First-principles data

We ran RPBE//rev-vdW-DF2 on the reaction SiBrI3* → SiI3* + Br* on Si-terminated tetragonal WSi2(112) (remark: the barrier may be far too high, as the path may not begin at the reactant's lowest pose; the saddle is mainly another motion than the bond's breaking; further bonds break past the saddle) and found that its transition-state energy referenced to the vapour-phase reactant is 0.05 eV.
We ran r²SCAN+rVV10 on wurtzite GaN containing 16.7 at.% lutetium relative to total cations ((0001) film, equibiaxial strain -3%, one SQS realization, cell contents Ga<sub>40</sub>Lu<sub>8</sub>N<sub>48</sub>) (remark: this method missed its lab check) and found that its ε∞ (E ⊥ c) is 5.52 and its optical dielectric constant along the c-axis is 5.82.
We ran r²SCAN+rVV10 on an unsupported (111) nanosheet comprising 5 cationic layers of orthorhombic Pca21-ZrO<sub>2</sub> (P along c, 2 F⁻ adsorbed on the P+ surface and 2 F substituting for O on the P− surface per 46 Å²) (remark: not checked against measurements) and found that its ECoN in cation layer 1 (numbered from the positive face of the polarization) is 6.0, its ECoN in cation layer 2 (numbered from the positive face of the polarization) is 6.7, its ECoN in cation layer 3 (numbered from the positive face of the polarization) is 6.8, its ECoN in cation layer 4 (numbered from the positive face of the polarization) is 6.7 and its ECoN in cation layer 5 (numbered from the positive face of the polarization) is 6.0.
When the reaction O-H* + Hf(MeCp)2Me(OMe) → O-Hf(MeCp)2Me* + MeOH (Hf(MeCp)2Me(OMe) = methoxo(methyl)bis(methylcyclopentadienyl)hafnium) on amorphous Ta2O5 with 4.7 OH per nm² (1.27 nm² cell, gas at 10 Pa) is calculated with transition-state theory on rev-vdW-DF2//r²SCAN+rVV10 (remark: this method missed its lab check on sticking probabilities; one patch of a glass that a learned potential made; the adsorbed molecule has a nearly broken bond; the slab has a lower form; with estimated vibrations), the log₁₀ of the net reaction rate per surface site (s⁻¹) at 150 °C, side reactions ignored is 4.1, the log₁₀ of the net reaction rate per surface site (s⁻¹) at 250 °C, side reactions ignored is 3.8, the log₁₀ of the net reaction rate per surface site (s⁻¹) at 350 °C, side reactions ignored is 2.8 and the log₁₀ of the net reaction rate per surface site (s⁻¹) at 450 °C, side reactions ignored is 1.9.